1. ordered SnS1.25Te0.75 (space group Cm): r2SCAN near-Fermi-level density of states (DOS, window half-width ≈ 0.4 eV) 0.204 states/eV per atom